Simulation summary

r²SCAN+rVV10 run on low-cristobalite SiO2(101) carrying 4.9 single silanol (≡Si–OH) sites per nm², etch step (*O)3SiF + HCl(g) + NH3(g) → (*O)2SiClF + *OH + NH3(g) (HCl breaking the Si-O back bond, with NH3 as the proton's relay), cell area 1.63 nm² (remark: not checked against measurements; the product is barely a minimum) finished: adsorbed product complex energy with respect to the isolated reactants = 0.06 eV
r²SCAN+rVV10 run on clean Si(001)-(2×1) surface, reaction Al(CH3)3(g) → Al(CH3)2* + CH3* (dissociative adsorption; the two halves go to neighbouring atoms of two dimers in one row) at whichever two nearby dimer atoms give the lowest path (bare Si and bare Si), cell area 2.36 nm² (remark: a state with two lone dangling bonds may have a lower, spin-polarized form) finished: zero-point correction to the energy of reaction, from isolated reactants to the product = 0.10 eV
PBEsol on HSE06 geometries run on β-Ga2O3 [C2/m, no. 12], substitutional Mg impurity at the Ga site neighboring a substitutional Hf impurity at the Ga site, charge +1, spin 1/2, on the Ga site with 6 O at a mean 2.00 Å and the Ga site with 6 O at a mean 2.00 Å, about C1 symmetry, nucleus: Hf with 6 O at 1.97 to 2.18 Å, part of the defect, 4.8 Å from the atom with the most spin finished: spin-up minus spin-down electron count in the atom's Voronoi cell = 0.000 electrons
r²SCAN run on 4H-SiC, interstitial F neighboring a missing Si atom, lowest-energy configuration for each charge state (remark: the spin is unsure; not checked against measurements) finished: Ω_rel at q = 0 = 7.2 Å³, dE_f/dε for biaxial strain in the (001) plane, tension positive, q = 0 = -153 meV/%, ∂E_form/∂ε for [100] uniaxial loading with free lateral relaxation, tensile strain positive, charge 0 = -61 meV/%
TASK run on an O vacancy near the interface of HfO2/SiO2 on Si(001), 0.4 Å into the amorphous SiO2 from interface 3, the second interface of SiO2 with HfO2, at a site bonded to 2 Hf + 1 Si (remark: one site in one model; shallow levels aren't counted) finished: equilibrium charge state for any Fermi level position in the Si gap = 0.00 e
PBEsol run on β-Si3N4(0001) covered with NH2 (6.0 nm⁻²) and NH (6.0 nm⁻²), band of the scissor of NH2 bonded to Hf and Si (2 modes per cell) at the reacting site after the step N-H* + N-HfCl3* → (N)2HfCl2* + HCl (earlier: HfCl4 binds at N-H and loses Cl as HCl), 1.5 nm² surface cell (remark: such values missed their lab check in r2SCAN+rVV10; another conformer than in r2SCAN+rVV10; the product may have lower forms) finished: intensity-weighted mean harmonic frequency = 1483 cm⁻¹
r²SCAN run on AlN, substitutional C impurity at the N site neighboring a substitutional C impurity at the N site, Cs-symmetric defect, net charge +3 finished: C–C bond length at the defect = 1.347 Å, total spin magnetic moment = 1 Bohr magnetons
binary-encounter-Bethe (BEB) theory on G0W0 levels//ωB97X-D3(BJ) run on gaseous MoF2Cl4, name: tetrachlorodifluoromolybdenum (remark: not checked against measurements) finished: electron-impact ionization rate constant (Maxwellian EEDF, T_e = 2 eV) = 2.8e-16 m³/s, electron-impact ionization rate constant (Maxwellian EEDF, T_e = 3 eV) = 2.9e-15 m³/s, electron-impact ionization rate constant (Maxwellian EEDF, T_e = 5 eV) = 2.3e-14 m³/s, electron-impact ionization rate constant (Maxwellian EEDF, T_e = 10 eV) = 1.3e-13 m³/s
r²SCAN run on P21/c monoclinic phase of Hf0.5Zr0.5O2 with Ba dopants on 3.12% of cation sites and W co-dopants on 3.12%, zero stress, one Hf15Zr15BaWO64 special quasirandom structure (SQS) (remark: not checked against measurements) finished: mean high-frequency relative permittivity = 4.79
CCSD(T)//ωB97X-D3(BJ) run on the gas-phase reaction WF6 + Si(OH)3(Si(OH)3) → W(Si(OH)3)F5 + SiF(OH)3, second reactant: a molecular model of an oxygen vacancy, which is an Si-Si bond; surface modeled: silica (remark: not checked against measurements) finished: reaction enthalpy ΔH_r (298 K) = -33.2 kJ/mol
r²SCAN on r²SCAN+rVV10 geometries run on amorphous InGaZnO4 with 6.9 OH groups/nm², N atom (in C7H11NZr; bonded to 2 C and Zr, and to Ga of the surface) of the adsorbed product of the step O-H* + O-Zr(C5H5)(NMe2)2* → (O)2Zr(C5H5)(NMe2)* + HNMe2 (earlier: ZrCp(NMe2)3 binds at O-H and loses NMe2 as HNMe2), surface coverage 0.86 nm⁻² (remark: one small patch, and a learned potential made the glass; the surface is metastable, as it has a lower form; the product may have lower forms) finished: ground-state QTAIM charge of N = -1.28 e, final-state partial charge on N from Bader analysis, including the charge of the core hole = -1.19 e, extra electrons in the adsorbate's Bader volumes with the core hole relative to the ground state (overestimate of charge transfer) = 0.31
r²SCAN ΔSCF on r²SCAN+rVV10 geometries run on clean (110) surface of InAs, Al atom (in C2H6Al; bonded to 2 C, and to 2 As of the surface) of the adsorbed product of the step AlMe3 → AlMe2* + Me*, surface coverage 0.64 nm⁻² (remark: its lab check passed, but had no case like this; its calibration, in a metal, may not carry over; the product may have lower forms) finished: Al 2p3/2 binding energy (referenced to the vacuum level of the adsorbate-free surface, calibrated to one measured line) = 77.87 eV
harmonic transition-state theory on RPBE//rev-vdW-DF2 run on reaction H2* → 2 H* on Si-terminated IrSi(011) (axes b < a < c) precovered with 12.7 H per nm², supercell area of 1.57 nm² (remark: DFT didn't follow the whole path) finished: 200 °C forward rate constant, log10(k/s⁻¹) = 7.9, 300 °C forward rate constant, log10(k/s⁻¹) = 8.4, 400 °C forward rate constant, log10(k/s⁻¹) = 8.8, log₁₀(k_−1/s⁻¹), reverse step, per site with θ = 1 for each reacting adsorbate, T = 300 °C = 9.8, log10 of the probability of reaction per impinging gas molecule at 300 °C, provided the layer does not block it = -3.8
PBEsol on HSE06 geometries run on amorphous HfO2 on amorphous InGa3Zn2O8, O vacancy with added 2 F (charge +2; 1.5 Å into the amorphous HfO2 from the interface; nearest its centre are F at 0.9 Å, F at 1.8 Å and Hf at 1.9 Å) in a stack (remark: atoms' shifts narrowly missed their lab check; one small model of the interface; includes a wider rearrangement of the stack) finished: defect-induced initial-state Hf 4f core-level shift for one atom 3.8 Å from the defect center = 0.30 eV, defect-induced initial-state O 1s core-level shift for one atom 3.9 Å from the defect center = 0.34 eV, defect-induced initial-state O 1s core-level shift for one atom 4.3 Å from the defect center = 0.15 eV, defect-induced initial-state O 1s core-level shift for one atom 4.5 Å from the defect center = 0.06 eV, defect-induced initial-state Zn 2p core-level shift for one atom 4.8 Å from the defect center = 0.05 eV, defect-induced initial-state Zn 2p core-level shift for one atom 4.9 Å from the defect center = 0.23 eV
ωB97M(2) with measured sublimation enthalpies run on reaction Cu(acac)2(g) + 2/3 NH3(g) → Cu(s) + 2 CH3CCH(g) + 2 CH2CO(g) + 1/3 N2(g) + 2 H2O(g), acac: acetylacetonate (remark: the same calculation in ωB97M-V missed its lab check) finished: enthalpy change of the reaction at 298 K = 5.31 eV
PBE0-D3(BJ)/SMD//B3LYP-D4 run on Si-H cleavage by HF2⁻(aq) in Si(SiH3)3-H (cluster model for Si), 6 extra explicit H2O, [etchant] = 1 M, direct, adduct-free alternative to the lowest pathway found (remark: this method missed its lab check) finished: effective activation Gibbs energy at 25 °C (maximum rise above the lowest preceding minimum, reactants included) = 104.3 kJ/mol
ωB97M-V without VV10//ωB97X-D3(BJ) run on gaseous ScCl3(PMe3), name: trichloro(trimethylphosphine)scandium (remark: not checked against measurements) finished: mean static electronic polarisability = 20.6 Å³
DD-RSH-CAM run on wurtzite BeO [P63mc], Cd on Be's site (remark: the host's gap may be too wide) finished: (2+/+) double donor level above the valence band = 0.80 eV, (2+/+) double donor level below the conduction band = 10.86 eV, (+/0) donor level above the valence band = 1.54 eV, donor ionization energy (+/0) = 10.13 eV
r²SCAN molecular dynamics run on WS2, S primary knock-on atom (PKA), 2H, 3-fold W-coordinated PKA, 150 atoms, T = 0 K, r2SCAN+rVV10 lattice constants, PKA direction [0.8 -1 0.2 -0.14] at 60° to a bond, impact parameter 1.4 Å on the S atom 2.8 Å ahead finished: maximum PKA displacement at a recoil energy of 6.91 eV = 1.48 Å, maximum PKA displacement at a recoil energy of 9.95 eV = 3.19 Å, maximum PKA displacement at a recoil energy of 11.9 eV = 3.58 Å, maximum PKA displacement at a recoil energy of 13.1 eV = 3.82 Å, maximum PKA displacement at a recoil energy of 14.3 eV = 5.89 Å
r²SCAN run on F diffusion along the coincidence interface of Ru(0001) with Si-terminated 3C-SiC(111), domain-matched at 4:3 surface unit cells, 30° twist, SiC carrying strains of 1.4% and 1.4% (remark: this method missed its lab check; an idealized interface; not relaxed in its magnetic state) finished: energy of substitutional F paired with an Ru-site vacancy, relative to the lowest-energy F state there = 0.69 eV
HSE06 on r²SCAN geometries run on amorphous indium-gallium oxide (1:5 In:Ga), O atom (bonded to 1 In and 2 Ga; 3.89 Å from the defect) at an O vacancy with two H 3.9 and 4.1 Å away (charge 0; as two H on metals; the missing O was bonded to 3 Ga; the metals nearest to the vacant site are Ga at 2.1 Å, Ga at 2.1 Å, Ga at 2.8 Å, Ga at 2.9 Å and Ga at 2.9 Å) (remark: such values missed their lab check; a learned potential made the glass; includes a lasting rearrangement of the glass) finished: ¹⁷O quadrupolar coupling constant C_Q = 6.47 MHz
ωB97M-V//ωB97X-D3(BJ) run on gas-phase dissociation ScH(OiPr)2 → ScH(OiPr) + OiPr (remark: not checked against measurements) finished: BDE(0 K) = 5.08 eV
r²SCAN run on gallium interstitial near the heterointerface of an amorphous HfO2 film on amorphous In3GaZn2O8, 0.0 Å into the amorphous In3GaZn2O8 from interface 2, bonded to 4 O at charge +3, bonded to 1 Ga + 3 O at charge +1 (remark: one site in one model; includes a wider rearrangement of the stack; not converged with the cell's size; the same calculation in HSE06 missed its lab check) finished: effective correlation energy U_eff at charge state +2 = -1.81 eV
r²SCAN-D4//ωB97X-D3(BJ) run on reactant complex of the gas-phase protolysis Pt(CH3)2Cp(OH) + H2O → Pt(CH3)Cp(OH)2 + CH4, calculated as a singlet (remark: not checked against measurements) finished: H(298 K) − ΣH(free reactants, 298 K) = -44.9 kJ/mol